First-principles data

Task: estimate the transition-state theory on r2SCAN+rVV10 result for the reaction SnH3* → SnH2* + H* (decomposition of an adsorbed fragment; the group's H moves to a surface Si atom that is three or more bonds from its site, and its Sn atom bonds to a surface Si atom that is two bonds from its site) at the two atoms of one dimer (Si-SnH3 and Si-H) on otherwise clean Si0.5Ge0.5(001)-2×1 with its in-plane lattice constant fixed to that of Si (strain −2.0%) (in-plane supercell area 2.36 nm²) (remark: this method missed its lab check on barriers; a state with two lone dangling bonds may have a lower, spin-polarized form; one random arrangement of the alloy).
Answer: log10(k/s⁻¹) at 400 °C 10.3, log10(k/s⁻¹) at 600 °C 10.8, log10(k/s⁻¹) at 800 °C 11.1 and log10(k/s⁻¹) at 1000 °C 11.3